Calculated properties

According to DFT-LDA, CdZn4S3Te2 in R3m has a calculated smallest direct gap of 0.153 eV.
According to HSE06 hybrid DFT, BaAu2SiTe3Se in P1 (+1.6% uniaxial strain along [100], other dimensions held) has a calculated smallest direct gap of 1.477 eV, a strain energy per atom of 0.827 meV atom⁻¹ and a uniaxial stress (tension positive) of 0.497 GPa.
At the AM05 level, 2H-SiC in No. 186 (sheared by +3.6% between the [11-20] and [1-100] axes) shows a calculated smallest direct gap of 3.735 eV. Measurements on unstrained SiC (cubic, F-43m) find a smallest direct gap of 6.0 eV (300 K).
According to DD-RSH-CAM+SOC, LuBrI2 in No. 11 has a calculated smallest direct gap of 4.362 eV.
At the HSE06 hybrid DFT level, LiSrAs in P4/nmm shows a calculated smallest direct gap of 1.477 eV.
According to HSE06 hybrid DFT, ordered Rb0.5K0.5Ba0.5Sr0.5Br3 in No. 146 (with the lattice vectors of RbKBaSrI6) has a calculated smallest direct gap of 5.210 eV.
According to HSE06 hybrid DFT, KNO2 in No. 44 has a calculated smallest direct gap of 4.667 eV.
According to mTASK, Mg5ZnO6 in No. 164 has a calculated smallest direct gap of 5.498 eV.